With MACE-MPA-0 (machine-learned potential), we obtain for tetragonal CuZn₂AlTe₄ (space group I-42m, tetragonal) a bulk modulus K of 46 GPa.
Calculations on orthorhombic Mg₂LiCuV₂O₈ (space group Amm2, orthorhombic) with GGA-PBEsol yield a bulk modulus K of 115 GPa.
With PET-OMat-S (machine-learned potential), we obtain for trigonal YTi₂N₃ (space group P-3m1, trigonal) a bulk modulus K of 219 GPa.
With GGA-PBEsol, we obtain for orthorhombic Li₂AgAuHfS₄ (space group I222, orthorhombic) a bulk modulus K of 35 GPa.
With GGA-PBEsol, we obtain for monoclinic In₃Al₃As₄Sb₂ (space group Cm, monoclinic) a bulk modulus K of 57 GPa.
With HISS, we obtain for Ag2CdSiS4 (space group I-42m) a bulk modulus K of 64 GPa.
Calculations on rhombohedral Ni₂Co₃ (space group R-3m, rhombohedral) with MACE-MPA-0 (machine-learned potential) yield a bulk modulus K of 209 GPa.
With GGA-PBEsol, we obtain for trigonal NiRhAl₂ (space group P3m1, trigonal) a bulk modulus K of 151 GPa.
With PET-MAD-S 1.6 (machine-learned potential), we obtain for monoclinic In₂GaAl₂N₅ (space group Cm, monoclinic) a bulk modulus K of 176 GPa.
With GGA-PBEsol, we obtain for hexagonal TaMoRu₃Rh₃ (space group P-6m2, hexagonal) a bulk modulus K of 308 GPa.
With GGA-PBEsol, we obtain for tetragonal ordered SnSe₀.₈Te₀.₂ (space group I4/mmm, tetragonal) a bulk modulus K of 53 GPa.
With SevenNet-l3i5 (machine-learned potential), we obtain for V4GaPb (space group P4/mmm) a bulk modulus K of 162 GPa.
Calculations on tetragonal Ru₂PtIn (space group I4/mmm, tetragonal) with PET-MAD-S 1.6 (machine-learned potential) yield a bulk modulus K of 205 GPa.
Calculations on monoclinic BaSrNb₄O₁₂ (space group P2/m, monoclinic) with PBE0-1/3 yield a bulk modulus K of 130 GPa.
With PBE0, we obtain for rhombohedral HgSiF₆ (space group R-3, rhombohedral) a bulk modulus K of 20 GPa.
Calculations on orthorhombic ZnY₃N (space group Pmmm, orthorhombic) with HSE yield a bulk modulus K of 66 GPa.
With GGA-PBEsol, we obtain for cubic Ti₆PtIn (space group Pm-3, cubic) a bulk modulus K of 142 GPa.
Calculations on hexagonal Sr₂Co₆AlGa₃ (space group P-6m2, hexagonal) with SevenNet-0 (machine-learned potential) yield a bulk modulus K of 111 GPa.
With GGA-PBEsol, we obtain for B6P2AsSb3 (space group P3m1) a bulk modulus K of 125 GPa.
Calculations on orthorhombic Sc₂Zn₂Sn (space group Cmmm, orthorhombic) with PET-OMat-S (machine-learned potential) yield a bulk modulus K of 74 GPa.
With PET-MAD-S 1.6 (machine-learned potential), we obtain for monoclinic Pb₂Sn₂HgTe₅ (space group Cm, monoclinic) a bulk modulus K of 29 GPa.
Calculations on rhombohedral Sr₂AuO₂Br (space group R-3m, rhombohedral) with BLYP yield a bulk modulus K of 43 GPa.
Calculations on rhombohedral RbClF₆ (space group R-3m, rhombohedral) with GGA-PBEsol yield a bulk modulus K of 14 GPa.
Calculations on tetragonal LiBaScAs₂ (space group I-4m2, tetragonal) with MACE-MPA-0 (machine-learned potential) yield a bulk modulus K of 42 GPa.
Calculations on orthorhombic CdZn₄Se₄Te (space group Imm2, orthorhombic) with GGA-PBEsol yield a bulk modulus K of 59 GPa.
Calculations on trigonal Zr₃SSeTe₄ (space group P3m1, trigonal) with rVV10 yield a bulk modulus K of 31 GPa.
With GGA-PBEsol, we obtain for BaZn2GeSi (space group I4mm) a bulk modulus K of 66 GPa.
Calculations on tetragonal MgCuP (space group P4/nmm, tetragonal) with GGA-PBEsol yield a bulk modulus K of 101 GPa.
Calculations on monoclinic CsAgCdO₂ (space group C2/m, monoclinic) with MACE-MPA-0 (machine-learned potential) yield a bulk modulus K of 24 GPa.
Calculations on trigonal Cd₉InSb₂ (space group P-3m1, trigonal) with GGA-PBEsol yield a bulk modulus K of 54 GPa.
With GGA-PBEsol, we obtain for MgZn3Te2SSe (space group Amm2) a bulk modulus K of 54 GPa.
With GGA-PBEsol, we obtain for rhombohedral HgSbP (space group R3m, rhombohedral) a bulk modulus K of 26 GPa.